Calculated properties

Compound, Space group, System, Theory, Remark, Result
SrCu2AsSb, P4/nmm, "(100) surface, 8.8 Å film", GGA-PBEsol, -, calculated band gap 0.00 eV
Ti3VC2N2, Cm, "neutral B interstitial, 32-atom cell, from the pure elements", HSE, doubtful: it includes the strain energy of another functional's geometry, defect formation energy 1.92 eV
BaBiS2F, P4/nmm, "(100) slab, slab thickness = 4.2 Å", GGA-PBEsol, -, surface energy 0.32 J/m2
Ti2MnSe3S3, Cm, -, r2SCAN+rVV10, -, net moment 0.34 μB/atom
hexagonal Mn3Ge, -, "beryllium dopant on a germanium site, 1 out of 6", r²SCAN, -, substitution energy 0.74 eV
manganese gallium germanide (Mn2Ga2Ge), P-3m1, "neutral germanium-on-manganese antisite defect, pure-element reservoirs, 30-atom supercell", HSE, doubtful: it includes the strain energy of another functional's geometry, defect formation energy 0.88 eV
strontium lead selenide (SrPbSe2), P4/mmm, "indium dopant on a lead site, 1 out of 8", TASK, doubtful, calculated widest gap near the Fermi level 0.329 eV
lanthanum iron carbide (La3FeC3), Cmcm, "(110) slab, slab thickness = 13.4 Å", HSE, -, net moment 0.21 μB/atom
intermetallic Pt4Cu, I4/m, "(110) slab, slab thickness = 12.9 Å", r2SCAN+rVV10, -, density of states within about 0.2 eV of the Fermi level 1.214 states/eV per atom
indium manganese fluoride (InMnF3), C2/m, "(100) slab, slab thickness = 21.6 Å", r²SCAN, not the ground state, electron affinity 2.76 eV
TiMo2S3Se3, Cm, "sheet, 2 layers", LDA, doubtful, electron affinity 5.86 eV
hafnium titanium chromium carbide (Hf2TiCrC4), C2/m, "(010) slab, slab thickness = 7.8 Å", r²SCAN, -, density of states within about 0.2 eV of the Fermi level 0.312 states/eV per atom; spin polarisation near the Fermi level 15.75 %; largest spin moment on one atom 1.820 μB
Nb2WS6, C2/m, "sheet, 2 layers", LDA, -, work function 5.82 eV
VTaCSe2, -, "Br substituting for Se (next to 3 Ta) in a sheet, 12.5% Br", HSE, doubtful, work function 4.50 eV
intermetallic Co2AuSn4, R-3m, -, GGA-PBEsol, -, bulk modulus 115 GPa
hafnium cobalt germanide (Hf2CoGe2), P4/mbm, "(100) slab, slab thickness = 6.2 Å", HSEsol, -, work function 4.08 eV
YRuPO, P4/nmm, -, HSE, -, density of states within about 0.4 eV of the Fermi level 0.209 states/eV per atom
HfGeO4, C2/c, -, HSE, -, calculated widest gap near the Fermi level 6.188 eV; calculated gap between filled and empty levels 6.188 eV
BaCaZn, P4/mmm, -, r2SCAN+SOC, -, density of states within about 0.2 eV of the Fermi level 0.831 states/eV per atom
intermetallic CoAg, P-3m1, "iron dopant on a cobalt site (3-fold site), 6.25% Fe-doped", r²SCAN, "doubtful: differences from other cells or methods may come from unequal k-meshes, smearings or other settings", lattice constant a 2.714 Å; lattice constant c 18.04 Å; mean distance from the doped site to its 3 nearest neighbours 2.369 Å; change in volume per atom 0.657 %
Hf2TaRu, P4/mmm, "(110) surface, 9.1 Å film", r²SCAN, -, mean distance to the nearest neighbour 2.750 Å; distance between the film's outermost nuclei 6.848 Å; shortest distance between two atoms 2.691 Å
Ga4Al4N7As, Cm, "Si substituting for Al (site 1 of 4), 1 in 8", HSE, -, density of states within about 0.4 eV of the Fermi level 0.071 states/eV per atom
SrHOI, C2/m, "neutral vacant oxygen site, 32 atoms per supercell", HSE03, -, calculated widest gap near the Fermi level 4.953 eV; calculated gap between filled and empty levels 4.953 eV
Mo2Se3Te, Pm, -, MS0, -, density of states within about 0.4 eV of the Fermi level 0.240 states/eV per atom
silver copper tin sulfide (Ag2CuSnS4), I-4, "arsenic dopant on a sulfur site, 25% As-doped", LDA, -, density of states within about 0.4 eV of the Fermi level 0.512 states/eV per atom
TiVO4, Pmma, "(100) surface, 7.6 Å film", HSE, -, calculated band gap 0.00 eV
copper bismuth indium selenide (Cu2BiInSe4), I-42m, "titanium dopant on a bismuth site, 1 out of 4", r2SCAN+D3(BJ), -, substitution energy -2.19 eV
zirconium platinum silicide (Zr2Pt3Si4), Cmce, "(110) slab, slab thickness = 10.1 Å", r²SCAN, -, work function 4.56 eV
intermetallic TaPt3Ni, C2/c, -, SOGGA, doubtful: it includes the strain energy of another functional's geometry, energy of formation -0.53 eV/atom
VCr2Mn3, P4/mmm, "neutral Mn vacancy (next to 4 Cr and 4 V), 24-atom cell, from the pure elements", r²SCAN, "doubtful: a missing or small moment may come from starting with too little spin, or none", defect formation energy 1.87 eV
Ba2GeO4, P21/m, -, LDA, doubtful: it includes the strain energy of another functional's geometry, energy of formation -2.68 eV/atom
intermetallic Y2NiAl8, P4/mmm, "neutral aluminum self-interstitial, 33 atoms per supercell", HSE, -, density of states within about 0.4 eV of the Fermi level 0.310 states/eV per atom